Calculated properties

a mean-field microkinetic model on r2SCAN+rVV10//rev-vdW-DF2 (worse than guessing on published processes) run on thermal ALD of NiSi2 on Si-terminated NiSi2(111) from Ni(iPr-dad)2, then SiH2Cl2, doses: 10 Pa for 2 s then 100 Pa for 10 s, with 5 s purges, iPr-dad: 1,4-diisopropyl-1,4-diazabutadiene (remark: this model missed its lab check; growth from the precursor alone may be false; the model has no sink for the precursor's carbon, so any that stays limits growth; some by-products' volatility is assumed; saturation is unsure, as dense layers rebuild the surface; no growth of NiSi2, with solid SiC favoured; that may be false, as this functional puts deposition too far uphill) finished: net Ni growth per cycle (100 °C) = 0.00 atoms/nm², net Si growth per cycle (100 °C) = 0.00 atoms/nm²
a mean-field microkinetic model on r2SCAN+rVV10//rev-vdW-DF2 (worse than guessing on published processes) run on thermal atomic layer deposition of Ni2Si on the Ni-terminated (100) surface of δ-Ni2Si (lattice parameters b < a < c) by sequential exposure to Ni(CH2CHCH2)2 and SiH3N(CH3)2, doses: 10 Pa for 2 s then 100 Pa for 10 s, with 5 s purges (remark: this model missed its lab check; growth from the precursor alone may be false; the precursor already loosens a ligand as it lands; the model has no sink for the precursor's carbon, so any that stays limits growth; saturation is unsure, as dense layers rebuild the surface; unlimited, CVD-like growth from an endless supply of gas, off the film's composition, with solid C favoured) finished: net Ni growth per cycle (400 °C) = 24000 atoms/nm², net Si growth per cycle (400 °C) = 47000 atoms/nm²
a mean-field microkinetic model on rev-vdW-DF2 (worse than guessing on published processes) run on NiSi film grown by thermal ALD from successive Ni(PF3)4, Si2Cl6 and H2 exposures, in that order, on Ni/Si-terminated NiSi(111), doses: 10 Pa for 2 s then 100 Pa for 10 s then 100 Pa for 10 s, with 5 s purges (remark: this model missed its lab check; no growth of NiSi; that may be false, as this functional puts deposition too far uphill; not yet steady) finished: net Ni growth per cycle (400 °C) = 0.0078 atoms/nm², net Si growth per cycle (400 °C) = 0.013 atoms/nm²